First-principles data

* Ba2LaSbO6 [C2/m]: LDA (remark: doubtful: it includes the strain energy of another functional's geometry) formation enthalpy -2.94 eV per atom
* ScZrRuRh [F-43m]: HSE (remark: doubtful: it includes the strain energy of another functional's geometry) formation enthalpy -1.03 eV per atom
* MgNi4Sb [F-43m]: r2SCAN+rVV10 formation enthalpy -0.07 eV per atom
* SrAg2Se2 [P-3m1]: GGA-PBEsol formation enthalpy -0.86 eV per atom